{"formula": "Ta2Ir2AlSb", "sg": "I-42d", "xc": "PET-MAD-S 1.6 (machine-learned potential)", "remark": "without LO-TO splitting", "highest optical phonon frequency at Γ [cm^-1]": 329}
{"formula": "TaMo3ReS10", "sg": "Cm", "xc": "PET-MAD-S 1.6+D3(BJ) (machine-learned potential)", "remark": "without LO-TO splitting", "highest optical phonon frequency at Γ [cm^-1]": 420}
{"formula": "HfPd₆Zn₅", "sg": "#65", "xc": "PET-OMat-S (machine-learned potential)", "remark": "without LO-TO splitting", "highest optical phonon frequency at Γ [cm^-1]": 186}
{"formula": "BaRhCu₂", "sg": "#160", "xc": "PBEsol", "remark": "without LO-TO splitting", "highest optical phonon frequency at Γ [cm^-1]": 239}